DFT results

We ran DFT-r2SCAN on a neutral vanadium-on-Co antisite in V2MoCo (Fm-3m, cubic) (periodic cell with 32 atoms) and found that its density of states within about 0.4 eV of the Fermi level is 0.768 states/eV per atom, its spin polarisation near the Fermi level is 28.92 %, its net spin moment of the cell is 5.289 μB and its largest spin moment on one atom is 1.572 μB. When a Gd_Ta center (site 1 of 2) in 4Hb-tantalum disulphide (1 in every 12 substituted) is calculated with rVV10, the density of states within about 0.4 eV of the Fermi level is 0.534 states/eV per atom, the spin polarisation near the Fermi level is -0.54 %, the net spin moment of the cell is 7.201 μB and the largest spin moment on one atom is 6.910 μB. We ran DFT-r2SCAN on TaWS3Se (Pm, monoclinic) and found that its density of states within about 0.4 eV of the Fermi level is 0.416 states/eV per atom. We ran DFT-HSE06 on PtCo2CuAl4 (I4/mmm, tetragonal) and found that its density of states within about 0.4 eV of the Fermi level is 0.168 states/eV per atom, its spin polarisation near the Fermi level is 9.40 % and its largest spin moment on one atom is 1.566 μB. When a Si_Ga center in Hf3Ta2Ga3 (P6_3/mcm, hexagonal) (1 in every 12 substituted) is calculated with r²SCAN+SOC, the density of states within about 0.4 eV of the Fermi level is 0.464 states/eV per atom. We ran vdW-DF2 on a neutral Ar_i center in Cr2GaSe4 (Fd-3m, cubic) (periodic cell with 28 atoms) and found that its density of states within about 0.4 eV of the Fermi level is 0.298 states/eV per atom, its spin polarisation near the Fermi level is 9.01 %, its net spin moment of the cell is 24.36 μB and its largest spin moment on one atom is 3.024 μB. When a neutral Ga-on-Al antisite in Ba2GaAl (R3m) (28-atom cell) is calculated with HISS, the density of states within about 0.4 eV of the Fermi level is 0.583 states/eV per atom. When Sb substituting for Ge (4-fold site) in Ca2PtGe2 (C2/m) (1 in 12) is calculated with HISS, the density of states within about 0.4 eV of the Fermi level is 0.286 states/eV per atom. When CaY2In9 (P4/mmm, tetragonal) is calculated with rMS-RPBEl, the density of states within about 0.4 eV of the Fermi level is 0.453 states/eV per atom. When an In_Sn center in Pd8AuSn2 (P-1, triclinic) (1 in every 6 substituted) is calculated with DFT-HSE06, the density of states within about 0.4 eV of the Fermi level is 0.310 states/eV per atom. We ran DFT-PBEsol on a Mo_W center (site 3 of 3) in V2W3C2N3 (P3m1, trigonal) (1 in every 12 substituted) and found that its density of states within about 0.4 eV of the Fermi level is 0.255 states/eV per atom. We ran DFT (LDA) on an As_Si center in MoIrSi (Pnma, orthorhombic) (1 in every 8 substituted) and found that its density of states within about 0.4 eV of the Fermi level is 0.697 states/eV per atom. When a neutral V_Ga center in CeNiGa (P-62m, hexagonal) (periodic cell with 27 atoms) is calculated with DFT-HSE06 (remark: doubtful), the density of states within about 0.4 eV of the Fermi level is 0.712 states/eV per atom. We ran DFT-r2SCAN on Ni substituting for Al in MoAl12 (Im-3) (2.08% Ni) and found that its density of states within about 0.4 eV of the Fermi level is 0.382 states/eV per atom. When U2Ni2Sn (P4/mbm, tetragonal) is calculated with WC, the density of states within about 0.4 eV of the Fermi level is 1.929 states/eV per atom, the spin polarisation near the Fermi level is 28.39 % and the largest spin moment on one atom is 0.643 μB. When Ac4CoCl5 (C2/m, monoclinic) is calculated with r²SCAN+rVV10, the density of states within about 0.4 eV of the Fermi level is 0.379 states/eV per atom.